DFT results

rev-vdW-DF2 predicts that solid Hf2(C7H17N2O)2(OiPr)6 (C7H17N2O has SMILES CN(C)CC([O-])CN(C)C) (molecular lattice, sp. gr. C2/c, primitive-cell Z = 4, hypothetical packing borrowed from the Zr congener, ordered version of a disordered structure) has a density of 1.598 g/cm3 and a unique-axis lattice constant of 12.280 angstrom.
rev-vdW-DF2 gives solid Ru(C16H20) (C16H20 has SMILES CC(C)(c1ccc[cH-]1)C(C)(C)c1ccc[cH-]1) (molecular crystal, space group P21/c, 12 formula units per primitive cell) a density of 1.651 g/cm3 and a unique-axis lattice constant of 32.628 angstrom.
r²SCAN+rVV10 gives t-phase ZrO2 (space group P42/nmc) with 6.25 cation% Sn (coherent with the (111) plane of the polar phase at 0% biaxial strain, in its own most stable orientation, one SQS supercell (Zr30Sn2O64)) a density of 6.149 g/cm3 and an effective polar optical phonon frequency of 198 cm⁻¹.
rev-vdW-DF2 predicts that solid Yb(hmds)2(tmeda) (molecular crystal, space group C2/c, Z = 2 in the primitive cell) has a density of 1.406 g/cm3 and a unique-axis lattice constant of 17.157 angstrom.
r²SCAN+rVV10 gives polar orthorhombic (Pca21) HfO2 with Sr on 3.12% of the cation sites and W on 3.12% of the cation sites (stress-free, one quasi-random Hf30SrWO64 cell) a density of 10.334 g/cm3 and an effective polar optical phonon frequency of 301 cm⁻¹.
r²SCAN+rVV10 predicts that charge-compensated Tm-doped tetragonal Hf0.5Zr0.5O2 (P42/nmc) with Tm on 6.25% of cation sites and vacancies on 1.56% of O sites (zero pressure, one Hf15Zr15Tm2O63 SQS) has a density of 8.394 g/cm3 and an effective polar optical phonon frequency of 202 cm⁻¹.
PBEsol gives randomly distributed Re_Al substitutional defects in Al (Fm-3m) (2.9 for every 100 atomic sites of the perfect crystal) a density of 3.28 g/cm3 and a volumetric strain with respect to the ideal crystal with an equal number of sites (error bar of at least 0.5 percentage points) of -1.5 %.
PBEsol predicts that randomly distributed Co_Si substitutional defects in Co2Si (cobalt silicide) (Pnma) (19% Si-site defects, equivalent to 6.2 in every 100 lattice sites, spins initialized ferromagnetically) has a density of 8.16 g/cm3 and a volumetric strain with respect to the ideal crystal with an equal number of sites (error bar of at least 0.5 percentage points) of 0.6 %.
rev-vdW-DF2 predicts that solid Hf2(C8H14NO2)2(OiPr)6 (C8H14NO2 has SMILES COCCN=C(C)C=C(C)[O-]) (molecular crystal, space group P-1, 1 formula unit per primitive cell, hypothetical packing copied from the Zr analogue) has a density of 1.673 g/cm3 and a wavenumber of the lowest-lying optical phonon at the Brillouin zone center of 34 cm⁻¹.
r²SCAN+rVV10 predicts that P42/nmc-phase Hf0.5Zr0.5O2 with 3.12% Ca cation substitution, charge-compensated by vacancies on 1.56% of O sites, plus uncompensated vacancies on another 1.56% of O sites (zero pressure, one Zr16Hf15CaO62 SQS) has a density of 8.059 g/cm3 and an effective polar optical phonon frequency of 183 cm⁻¹.
r²SCAN+rVV10 predicts that the polar Pca2₁ phase of ZrO2 with 3.12 cat.% Sc and H on 1.56% of anion sites (zero pressure, one Zr31ScO63H SQS) has a density of 5.951 g/cm3 and an effective polar optical phonon frequency of 312 cm⁻¹.
PBEsol predicts that randomly distributed C_Mo substitutional defects in Mo3Si (molybdenum silicide) (Pm-3n) (concentration 8% on the molybdenum sublattice, 6.2 per 100 sites overall) (remark: many defects may have changed form on relaxing) has a density of 8.76 g/cm3 and a volumetric strain with respect to the ideal crystal with an equal number of sites (error bar of at least 0.5 percentage points) of -2.0 %.
PBEsol predicts that randomly placed Zn atoms on Si sites in TiSi2 (Fddd) (6.2 per 100 lattice sites, or 9% of the Si sites) has a density of 4.38 g/cm3 and a volumetric strain with respect to the ideal crystal with an equal number of sites (error bar of at least 0.5 percentage points) of 1.6 %.
PBEsol predicts that randomly placed S atoms on Mo sites in Mo (Im-3m) (12.0 per 100 lattice sites) has a density of 9.83 g/cm3 and a volumetric strain with respect to the ideal crystal with an equal number of sites (error bar of at least 0.5 percentage points) of -2.0 %.
rev-vdW-DF2 gives solid Zr(C20H29)(C7H7) (C20H29 has SMILES c1c(C2CCCC2)c[c-](C2CCCC2)c1C1CCCC1, C7H7 has SMILES C1=CC=C[CH-]C=C1) (molecular crystal, space group Pna21, 8 formula units per primitive cell, an ordered model of a disordered crystal) a density of 1.409 g/cm3, a smallest of the lattice parameters a, b and c of 11.191 angstrom, a second-largest lattice constant of 18.505 angstrom and a largest lattice constant of 20.569 angstrom.
rev-vdW-DF2 gives crystalline CdI2 (P3m1, layered, Z(primitive) = 10) a density of 5.591 g/cm3, a lattice constant a of 4.287 Å and a lattice constant c of 68.347 Å.
rev-vdW-DF2 gives solid Cr(thd)2(bipy) (molecular crystal, space group Pbcn, 4 formula units per primitive cell) a density of 1.249 g/cm3, a smallest of the lattice parameters a, b and c of 11.809 angstrom, a second-largest lattice constant of 14.263 angstrom and a largest lattice constant of 18.151 angstrom.
r²SCAN+rVV10 gives P42/nmc-phase ZrO2 with 3.12% Mg cation substitution, charge-compensated by vacancies on 1.56% of O sites, plus uncompensated vacancies on another 1.56% of O sites (zero pressure, one Zr31MgO62 SQS) a density of 5.974 g/cm3 and an effective polar optical phonon frequency of 218 cm⁻¹.
r²SCAN+rVV10 predicts that tetragonal (P42/nmc) Hf0.5Zr0.5O2 with C on 3.12% of the anion sites and compensating vacancies on 3.12% of the O sites (stress-free, one quasi-random Hf16Zr16C2O60 cell) has a density of 8.279 g/cm3 and an effective polar optical phonon frequency of 220 cm⁻¹.
PBEsol gives randomly distributed F_Co substitutional defects in CoSi2 (cobalt silicide) (Fm-3m) (concentration 36% on the cobalt sublattice, 12.1 per 100 sites overall) (remark: the lattice partly rebuilt itself on relaxing; a cell changed shape, which a film might not allow) a density of 4.22 g/cm3 and a volumetric strain with respect to the ideal crystal with an equal number of sites (error bar of at least 0.5 percentage points) of 5.5 %.
r²SCAN+rVV10 gives charge-compensated Nd-doped tetragonal HfO2 (P42/nmc) with Nd on 6.25% of cation sites and vacancies on 1.56% of O sites (coherent with the (001) plane of the polar phase at 0% biaxial strain, in its own most stable orientation, one SQS supercell (Hf30Nd2O63)) (remark: the tetragonal cell is distorted, and is tetragonal only on average) a density of 10.207 g/cm3 and an effective polar optical phonon frequency of 248 cm⁻¹.
r²SCAN+rVV10 predicts that monoclinic (P21/c) ZrO2 with Ge on 3.12% of the cation sites and Sn on 3.12% of the cation sites (stress-free, one quasi-random Zr30GeSnO64 cell) has a density of 5.855 g/cm3 and an effective polar optical phonon frequency of 346 cm⁻¹.
rev-vdW-DF2 gives solid Y(C9H15O2)3(phen) (C9H15O2 has SMILES CC(C)C(=O)C=C([O-])C(C)C) (hypothetical molecular crystal, P21/c, primitive cell containing 4 f.u., structure prototype: the Dy analog) a density of 1.283 g/cm3 and a unique-axis lattice constant of 23.952 angstrom.
rev-vdW-DF2 predicts that solid Fe(C5Me5)(C11H11) (C11H11 has SMILES Cc1ccc(C)[c-]2cccc12) (molecular crystal, space group P21/c, Z = 4 in the primitive cell) has a density of 1.354 g/cm3 and a unique-axis lattice constant of 13.758 angstrom.